First-principles data

TASK on r2SCAN geometries gives SiC (polytype 3C, space group F-43m, dopant Ti, Si-site dopant occupancy 3.12%, concentration 1.5×10²¹ cm⁻³) (periodic dopants in the neutral charge state, lattice vectors of the r2SCAN-relaxed undoped host, spin-orbit effects omitted) (remark: not checked against measurements) a mean energy of the Ti d level in the conduction band (above the valence band edge) of 3.55 eV, a bottom of the Ti d level in the conduction band (above the valence band edge) of 2.79 eV, a top of the Ti d level in the conduction band (above the valence band edge) of 4.61 eV, a filling of the Ti d level in the conduction band of 0.0 % and a share on Ti of the Ti d level in the conduction band of 60 %.